DFT results

With HSE, we obtain for a slab cut parallel to the (0001) plane of CoNi3Cu2 (≈12 Å thick, Ni → Pt substitution at the outermost Ni sites) (remark: doubtful: the run may have ended in a false, metastable or unconverged electronic or spin state) a magnetic moment per atom of 0.59 μ_B/atom. With GGA-PBEsol, we obtain for Au substituting for Mg in MgBeZn2O4 (I-42m) (1 in 4) (remark: doubtful) a net spin magnetisation per cell of 0.111 μ_B and a largest atomic spin magnetic moment of 0.039 μ_B. With optPBE-vdW, we obtain for a Cl_F center (6-fold site) in K2NiF4-type potassium tetrafluorozincate (site fraction 1/20) (remark: doubtful: it includes the strain energy of another functional's geometry) a substitution energy of 2.54 eV. With r²SCAN, we obtain for tetragonal V2Pt9Zn (P4/mmm, no. 123) an a of 3.887 Å and a c of 11.71 Å. With DFT-LDA, we obtain for the (001) face of orthorhombic Pu2Pt (Pnma, no. 62) (t_film = 9.2 Å) a WF of 3.28 eV. Calculations on orthorhombic MoPd2 (Cmcm, no. 63) with vdW-DF3-opt1 yield a density of electronic states g(E) within roughly 0.2 eV on either side of the Fermi level of 0.573 states/eV per atom. With rev-vdW-DF2, we obtain for the (010) surface of SnSi6C (Cm) (7.3 Å film) a valence band maximum below the vacuum level of 4.72 eV. Calculations on the (11-20) surface of Ag6Cu (R-3m) (5.7 Å film) with r²SCAN yield an avg. NN distance rNN of 2.692 Å, a film thickness measured between the outermost atomic centers of 4.212 Å and a closest atom–atom distance of 2.431 Å. With GGA-PBEsol, we obtain for the (10-11) surface of SrMg2Cu2Sn2 (R-3m) (11.5 Å film) a specific surface energy of 1.21 J/m2. With PET-OMat-S (machine-learned potential), we obtain for triclinic Ag2Cd2Ga2TeSe5 (P1, no. 1) an incompressibility of 44 GPa. With HSEsol, we obtain for a neutral V_F center (site 3 of 5) in triclinic BaAgF5 (P-1, no. 2) (28-atom host supercell) (remark: doubtful: a label or description may not fit the structure that was computed) a theoretical largest energy gap near the Fermi level of 3.309 eV, a theoretical HOMO-LUMO energy gap ΔEHL of 1.792 eV and a largest atomic spin magnetic moment of 0.619 μ_B. With r2SCAN-L, we obtain for hexagonal Sc3CoGa3Sn2 (P-62m, no. 189) (remark: doubtful: it includes the strain energy of another functional's geometry) a ΔHf of -0.51 eV per atom. With r2SCAN+rVV10, we obtain for the (110) surface of Pb3Sn2SeTe4 (I4/mmm) (12.6 Å film) a specific surface energy of 0.30 J/m2. With TM, we obtain for the (100) face of tetragonal Au4In (I4/m, no. 87) (t_film = 13.2 Å) (remark: doubtful: the cells may differ in a second way, such as a distortion that only some of them made, so their differences needn't come from the stated change) a WF of 4.52 eV. Calculations on an In_Si center in gamma-yttrium disilicate (site fraction 1/8) with GGA-PBEsol yield a substitution energy of 7.54 eV. With HSE, we obtain for Si substituting for Ga (site 2 of 3) in MgLa2Zn3Ga4 (C222) (1 in 12) a density of electronic states g(E) within roughly 0.4 eV on either side of the Fermi level of 0.264 states/eV per atom. Calculations on Hf2Te3Se5 (Pm) with GGA-PBEsol yield an incompressibility of 32 GPa. With HLE16, we obtain for a (100) film of Rb2NiSb2 (about 7 Å thick (on the ordered crystal's own axes)) a valence band maximum below the vacuum level of 2.93 eV. Calculations on a Mg_Ir center in A15 Ti3Ir (dopant: Mg, 25%) with GGA-PBEsol yield a density of electronic states g(E) within roughly 0.4 eV on either side of the Fermi level of 1.371 states/eV per atom. With r²SCAN, we obtain for an Au_Cu center (site 3 of 5) in hexagonal RuCo4Cu9 (P-6m2, no. 187) (dopant: Au, 3.7%) a density of electronic states g(E) within roughly 0.4 eV on either side of the Fermi level of 0.590 states/eV per atom, a spin polarization around the Fermi energy of -34.28 %, a net spin magnetisation per cell of 24.03 μ_B and a largest atomic spin magnetic moment of 1.959 μ_B. Calculations on the (010) surface of LaTaN2O (Pbcm) (11.2 Å film) with TM yield an electron affinity χ of 3.45 eV. With r²SCAN, we obtain for the (11-20) face of rhombohedral CdCN2 (cadmium cyanamide) (R-3m, no. 166) (t_film = 5.3 Å) a specific surface energy of 0.59 J/m2. With r²SCAN, we obtain for the (110) face of tetragonal Sc4PS4 (I4/m, no. 87) (t_film = 11.5 Å) a specific surface energy of 1.09 J/m2. Calculations on the (111) face of cubic Hf6In2S (Fm-3m, no. 225) (t_film = 15.8 Å) with HISS yield a WF of 4.04 eV. With r2SCAN+SOC, we obtain for the (010) face of monoclinic InGaS2Se (Cm, no. 8) (t_film = 5.7 Å) (remark: doubtful: it includes the strain energy of another functional's geometry) a specific surface energy of 0.44 J/m2. Calculations on the (11-20) face of trigonal In2GaNSb2 (P3m1, no. 156) (t_film = 8.2 Å) with HSE (remark: doubtful: this k-mesh is coarse for a metal) yield an electron affinity χ of 4.36 eV. With OFR2, we obtain for Sb substituting for Al in AlN (Fm-3m) (1 in 27) a substitution energy of 8.90 eV. With r2SCAN+rVV10, we obtain for a neutral Co_Mo center in orthorhombic TaMoCo5Al (Amm2, no. 38) (32-atom supercell, referenced to the pure elements) (remark: doubtful: the cells may be in different spin or electronic states, so their differences needn't come from the stated change) an E_f of -0.86 eV. Calculations on monoclinic Sc4CuAu3Ga4 (Pm, no. 6) with r²SCAN yield a density ρ of 8.612 g/cc, an avg. NN distance rNN of 2.643 Å, an a of 6.630 Å, a lattice constant b of 4.317 Å, a c of 7.499 Å and an angle β between the conventional lattice vectors a and c of 90.04 deg. With GGA-PBEsol, we obtain for a neutral Ge interstitial in Rh2Zn4GeSi (P-6m2) (32-atom cell) (remark: doubtful: the average over energy may be far from the value at the Fermi level itself, and can even change the other way) a density of electronic states g(E) within roughly 0.4 eV on either side of the Fermi level of 0.251 states/eV per atom. Calculations on a neutral H_i center in orthorhombic RbBeF3 (P2_12_12_1, no. 19) (40-atom host supercell) with OFR2 yield a theoretical largest energy gap near the Fermi level of 3.885 eV and a theoretical HOMO-LUMO energy gap ΔEHL of 3.885 eV. Calculations on a C_Ga center in beta-gallium(II) sulfide (dopant: C, 25%) with r2SCAN+D3(BJ) yield an a of 3.559 Å, a c of 14.64 Å, an average distance from the dopant site to its 4 nearest neighbors of 2.197 Å and a volume change per atom of -6.298 %.